compound; space group; system; expt.; method; result
MgPdIn; F-43m; wavelength: 633, thickness: 10; -; PBEsol, from the optical spectrum; intraband plasma energy ħω_p 7.57 eV
PtSeS; F-43m; -; -; r²SCAN+rVV10; net magnetic moment μ 0.00 μ_B/atom
AgBiS2; C2/c; -; AgBiS2 (matildite, P-3m1): density 6.9 g/cm³; DFT (r2SCAN); "ρ 6.77 g/cm^3; cohesive energy of the solid 3.08 eV/atom"
KNbWO6; Ima2; -; -; HSE06, of the electrons alone, at long wavelengths; "refractive index (RI) 1.976; linear birefringence 0.153"